First-principles data

Formula & Symmetry & System & Method & Remark & Result \\
\hline
rhombohedral BiRuFe$_2$O$_6$ & No. 146 & - & LDA & doubtful & density of electronic states g(E) within roughly 0.2 eV on either side of the Fermi level 0.640 states/eV per atom; spin polarisation near the Fermi level -60.40 %; highest spin moment of any atom 3.442 μB \\
GaS & P63/mmc & started as wurtzite & optB88-vdW & - & density of electronic states g(E) within roughly 0.2 eV on either side of the Fermi level 0.384 states/eV per atom; average v$_F$ 6.491 10⁵ m/s; ΔE relative to P$\bar{6}$m2 285.1 meV per atom \\